We ran r²SCAN+rVV10 on SiMe4 adsorbed on amorphous HfO2 with 6.7 F per nm² (non-dissociative adsorption, θ = 0.84 nm⁻²) (remark: one small patch, and a learned potential made the glass; the surface is metastable, as it has a lower form) and found that its shortest C-Hf bond length between adsorbate and surface is 2.94 Å and its largest adsorption-induced change in Si-C bond length is 0.021 Å.